rearranged form of fluorinated β-Ga2O3(010), with terminal F and bridging F, recoil ejection of O from the surface, PKA: O, 3 O-Ga bonds to the surface, depth 1.75 Å below the highest atom, polar angle 50° from the outward normal, random unblocked azimuth, 1.37 nm² cell, 0 K / r2SCAN molecular dynamics (remark: not checked against measurements) / estimated outward kinetic energy of the ejected O atom after a recoil of 12.45 eV: 0.38 eV / estimated outward kinetic energy of the ejected O atom after a recoil of 13.83 eV: 1.54 eV / estimated outward kinetic energy of the ejected O atom after a recoil of 17.85 eV: 4.20 eV